the aqueous cleavage of the Si-N bond of Si(NH2)(OH)2-NHSiH3 (a cluster model of silicon nitride) by HF with H3PO4, 3 further explicit waters, etchant at 1 mol/L, its parts already together, associative path
functional: PBE0-D3(BJ)/SMD//B3LYP-D4
remark: this method missed its lab check; the change with temperature is unreliable; probably overstates the barrier, as another protonated group would leave first; ωB97M-V's Si-N barriers are far below those from measured etch rates
log₁₀(k_TST/s⁻¹) per bond (80 °C, [preassociated etchant] = 1 M): 5.0
log₁₀(k_TST/s⁻¹) per bond (160 °C, [preassociated etchant] = 1 M): 6.7

aqueous oxidation of the Si-H bond of Si(CH3)3-H (a cluster model of hydrogen-rich SiC or SiCO) by HO2⁻, 3 extra explicit H2O, [etchant] = 1 M, multistep oxidation pathway
functional: ωB97M-V/C-PCM//B3LYP-D4
remark: this method missed its lab check; the change with temperature is unreliable
base-10 logarithm of the per-bond Eyring rate in s⁻¹ at 80 °C and an etchant concentration of 1 mol L⁻¹: -3.9

H₂O₂-mediated cleavage of the Ti–N bond in aqueous solution (O–O bond preserved, oxidised titanium nitride surface modelled as a TiF₃-NHTi(OH)₃ cluster), 3 additional explicit water molecules, 1 M etchant, pathway in which the metal first binds the incoming group
functional: PBE0-D3(BJ)/SMD//B3LYP-D4
remark: this method missed its lab check; the change with temperature is unreliable; the metal has fewer neighbors than in many solids, so may react far more easily than its film; the metal may hold too few waters; ωB97M-V's barriers on metals are below measured ones; forms with a further bridge, which can be much lower, were left out
base-10 logarithm of the per-bond Eyring rate in s⁻¹ at 80 °C and an etchant concentration of 1 mol L⁻¹: 9.0

aqueous cleavage of the Si-Si bond of SiH-Si at a corner of a ten-atom cage cut from silicon and capped with H, as on a (111) face (a cluster model of silicon) by F⁻ with NH4⁺, explicit solvation by 3 extra waters, 1 molar etchant in preassociated form, direct channel, not via an adduct
functional: r2SCAN-D4/SMD//B3LYP-D4
remark: this method missed its lab check; the change with temperature is unreliable; rough, as its top isn't a saddle; B3LYP-D4 and ωB97M-V disagree, so the saddle may be misplaced
log₁₀(k_TST/s⁻¹) per bond (80 °C, [preassociated etchant] = 1 M): -6.4